Simulation summary

Compound	Space group	Functional	Result
RhGe (rhodium germanide)	P63/mmc, #194	DFT (r2SCAN)	magnetic moment 0.0 μB per atom
SrCu3O4 (strontium copper oxide)	P4/mmm, #123	DFT (r2SCAN)	maximum local magnetic moment 0.63 μB; volume magnetization μ_0M 0.00 T; abs(P(E_F)) 0.0 %; magnetic energy difference ΔE = E_other − E_FM (lowest-energy other order) -41 meV per magnetic atom
Li4Mn3CrO8 (lithium manganese chromium oxide)	R-3m, #166	r²SCAN+rVV10	density 4.39 g/cm3; energy above the convex hull of competing phases 63 meV/atom; atomization energy per atom 4.94 eV per atom
Ca2YCu3Ge3 (calcium yttrium copper germanide)	P-62m, #189	DFT (PBE)	magnetic moment 0.0 μB per atom